First-principles data

MoO2Br2 on Si-precovered Mo(110) (10.7 Si/nm²), supercell area of 1.12 nm² by rev-vdW-DF2 (remark: an adsorbed state may be short-lived) -> longest Mo-O bond length in the adsorbate 2.08 Å
bare Cu(111), bis(cyclopentadienyl)dimethylhafnium adsorbed, 0.88 nm² cell by r2SCAN+rVV10 -> adsorption-induced change in cell dipole moment, positive with the positive end outward 0.50 e Å, adsorbate-induced work function shift -1.01 eV, ZPE correction to the adsorption energy -0.02 eV, harmonic adsorption entropy at 250 °C and 1 bar -180 J/(mol K)
bare TiN(100) slab, reaction RuCp2 → C10H9Ru* + H* (by C-H scission, with the H going to the surface's N; RuCp2 = bis(cyclopentadienyl)ruthenium) at a full inhibitor layer of acetic acid (bound by AcOH → C2H3O2* + ½ H2; 5.6 per nm²), surface cell area 1.78 nm² by r2SCAN+rVV10 (remark: not checked against measurements; a higher saddle may lie on the way) -> ETS relative to the separated reactants 3.12 eV, reaction barrier from the adsorbed state 3.67 eV, ΔE‡ shift of the TS level by the inhibitor (inhibited − uninhibited, best site on each) 2.88 eV
orthorhombic KGa in Pnma, no. 62, r2SCAN-optimized geometry with lattice parameters b < c < a by HSE06 + Boltzmann transport with a constant mean free path (remark: not checked against measurements; this method found a gap on its coarse mesh, which may be false) -> orbital magnetoresistance with the field perpendicular to the current (three-axis average, field × mean free path = 100 T nm) 7.2 %, orbital magnetoresistance with the field perpendicular to the current (three-axis average, field × mean free path = 1000 T nm) 120 %, orbital Δρ∥/ρ0 averaged over three axes at Bℓ = 100 T·nm 3.8 %, orbital Δρ∥/ρ0 averaged over three axes at Bℓ = 1000 T·nm 39 %
HfAl in Cmcm, off-center Cl on Al's site by r2SCAN + defect scattering theory (remark: not checked against measurements) -> Tr(Δρ0)/(3c) (c → 0) 25.5 μΩ cm per at.%, a-axis residual resistivity per atomic percent in the dilute limit 10.7 μΩ cm per at.%, dρ_0,b/dc (c → 0) 32.9 μΩ cm per at.%, residual resistivity increase per at.% of defects along [001], dilute limit 33.0 μΩ cm per at.%
Be + Rb system (two neutral atoms in free space), lowest state found, referenced to the free atoms by scalar-relativistic CCSD(T) (remark: not checked against measurements) -> interaction energy at a separation of 1.4 Å 11.25 eV, interaction energy at a separation of 1.5 Å 8.527 eV, interaction energy at a separation of 1.6 Å 6.654 eV, interaction energy at a separation of 1.8 Å 4.290 eV, interaction energy at a separation of 2 Å 2.847 eV, interaction energy at a separation of 2.2 Å 1.853 eV
CHCHCHCCH on the mixed hafnium/nitrogen-terminated HfN (100) surface by rev-vdW-DF2 (remark: the program warned about an electronic state) -> q_Bader(ads) -1.30 e, ΔΦ upon adsorption (1 adsorbate per 1.03 nm²) 0.47 eV, largest harmonic frequency of the adsorbed species 3058 cm-1
second transition state in the aqueous cleavage of the Si-N bond of Si(NHSiH3)2(OH)-NHSiH3 (a cluster model of silicon nitride) by water (helped by F⁻), 3 further explicit waters, etchant at 1 mol/L, associative path; at this point: 2 H transfers by ωB97M-V/SMD//B3LYP-D4 -> WBI of the Si–N bond to the leaving group 0.58, IAO charge on the central Si atom 1.73 e, IAO atomic charge on the departing N atom -1.07 e
aqueous cleavage of the Si-O bond of Si(CH3)3-OSi(OH)3 (a cluster model of a silylated oxide or low-k film) by water (helped by HF), with 3 extra water molecules treated explicitly, 1 mol L⁻¹ etchant, direct pathway involving no adduct by B3LYP-D4/C-PCM (remark: this method missed its lab check) -> free energy difference at 25 °C between the two points that fix the ωB97M-V barrier (upper minus lower) 110.6 kJ/mol
alpha-Al2O3 in R-3c, V on Al's site, charge -1, 3 unpaired electrons, no free-carrier scattering, averaged over directions by PBEsol (partly with r2SCAN force constants) + T-matrix and Boltzmann transport (remark: the same calculation in r2SCAN missed its lab check on dopants that give free carriers; the defect's scattering is probably a little low; leaves out scattering by the defect's spin or reorientation) -> defect concentration nd that lowers κL by 10% at room temperature 7.7e+19 per cm³
SiH2(NHtBu)2 adsorbed on amorphous HfO2 with 6.7 OH per nm², undissociated, 0.42 molecules/nm² by ωB97M-V//r2SCAN+rVV10 (remark: not checked against measurements; one small patch, and a learned potential made the glass) -> binding energy to the surface (negative if bound) -1.38 eV
β-Si3N4(0001) with 6.0 NH2 and 6.0 NH per nm², etch step (*N)2(*NH)Si(CF3) + HF(g) → (*N)2SiF(CF3) + *NH2 (HF breaking the Si-N back bond (to *NH)), 1.50 nm² cell by HSE06-D3(BJ)//r2SCAN+rVV10 -> computed pre-reaction bandgap of the thin slab with surface states 4.50 eV, vacuum-referenced highest occupied eigenvalue of the slab prior to the step -5.23 eV, lowest unoccupied level of the slab relative to the vacuum level before reaction -0.74 eV, computed band gap of the thin slab with adsorbed products, including surface states 4.50 eV
reaction Ta(NH3)* → Ta* + NH3* on N-terminated ε-TaN(10-11) by rev-vdW-DF2 (remark: this method missed its lab check) -> transition-state energy relative to the adsorbed reactant 1.08 eV
zinc-blende GeSi in F-43m, no. 216, sodium atom occupying a silicon lattice site (Na_Si), under the most favourable growth conditions for the dopant, Δμ_Na = -0.42 eV and Δμ_Si = 0 eV relative to the elemental phases by r2SCAN with HSE06 band edges (remark: not converged with the cell's size; not checked against measurements) -> formation energy in the -1 charge state with the Fermi level at the valence band maximum 4.39 eV
V_O defect in amorphous InGaZnO4 with a low density of 5.53 g/cm³, mean over 4 sites with 1 In + 1 Ga + 1 Zn around the O site, Fermi level at the conduction band minimum, against ½O2 by HSE (remark: a learned potential made the glass; not checked against measurements; some of its traps are shallow in r2SCAN, and may ionise in a larger cell) -> formation energy of the defect in the 0 charge state 3.54 eV
CH2OH on the mixed silicon/titanium-terminated Ti5Si3 (0001) surface by RPBE//rev-vdW-DF2 (remark: the same calculation in rev-vdW-DF2 missed its lab check; its magnetic state may differ from rev-vdW-DF2's; the program warned about an electronic state) -> energy of formation from CH4(g), H2O(g) and H2(g) 0.64 eV